We ran GGA-PBEsol on SrMoO3 (C2/m) and found that its DOS near EF (about ±0.4 eV) is 0.369 states/eV per atom.

When KRhSe2 (R-3m) is calculated with HSE06 hybrid DFT (remark: doubtful), the hole effective mass (harmonic mean over directions) is 1.448 m_0.